## H4InNF4 (space group I4/mcm)
PBEsol+D3(BJ) results
remark: doubtful: it includes the strain energy of another functional's geometry
heat of formation: -1.56 eV atom⁻¹

## GeMoN2F4 (space group Amm2)
PBE+D2 results
remark: doubtful
harmonic average of the effective mass of holes over crystal directions: 3.175 m₀